Computed values

According to r2SCAN, AgMg(SO4)2 in C2/m, monoclinic has a stiffness coefficient c44 of -58.2 GPa, a stiffness coefficient c55 of 47.5 GPa, a stiffness coefficient c66 of 6.9 GPa, a stiffness coefficient c15 of 19.8 GPa, a stiffness coefficient c25 of 8.3 GPa and a stiffness coefficient c35 of 4.7 GPa.
According to r2SCAN, YRuRhP2 in I-4m2, tetragonal has a stiffness coefficient c11 of 320 GPa, a stiffness coefficient c12 of 130 GPa, a stiffness coefficient c13 of 114 GPa, a stiffness coefficient c33 of 288 GPa, a stiffness coefficient c44 of 92.7 GPa and a stiffness coefficient c66 of 145 GPa.
According to r2SCAN, Pt5Ag in Cmmm, orthorhombic has a stiffness coefficient c11 of 304 GPa, a stiffness coefficient c12 of 191 GPa, a stiffness coefficient c13 of 213 GPa, a stiffness coefficient c22 of 298 GPa, a stiffness coefficient c23 of 210 GPa and a stiffness coefficient c33 of 302 GPa.
At the r2SCAN level, Y8RhPd2 in C2/m shows a stiffness coefficient c11 of 87.5 GPa, a stiffness coefficient c12 of 39.0 GPa, a stiffness coefficient c13 of 51.8 GPa, a stiffness coefficient c22 of 95.8 GPa, a stiffness coefficient c23 of 43.1 GPa and a stiffness coefficient c33 of 92.0 GPa.
According to r2SCAN, CsRbGa2As2O7 in Imm2 has a stiffness coefficient c44 of 9.3 GPa, a stiffness coefficient c55 of 25.9 GPa and a stiffness coefficient c66 of 18.2 GPa.
According to r2SCAN, LaYGa in Pnma, orthorhombic has a stiffness coefficient c11 of 88.3 GPa, a stiffness coefficient c12 of 29.4 GPa, a stiffness coefficient c13 of 36.0 GPa, a stiffness coefficient c22 of 74.8 GPa, a stiffness coefficient c23 of 46.9 GPa and a stiffness coefficient c33 of 68.1 GPa.
According to r2SCAN+U+rVV10, Rb2VBr6 in Immm, orthorhombic has a stiffness coefficient c44 of 12.4 GPa, a stiffness coefficient c55 of 11.4 GPa and a stiffness coefficient c66 of 2.2 GPa.
At the r2SCAN level, CrRh2Se4 in C2/m, monoclinic shows a stiffness coefficient c11 of 116 GPa, a stiffness coefficient c12 of 47.3 GPa, a stiffness coefficient c13 of 43.7 GPa, a stiffness coefficient c22 of 151 GPa, a stiffness coefficient c23 of 73.0 GPa and a stiffness coefficient c33 of 124 GPa.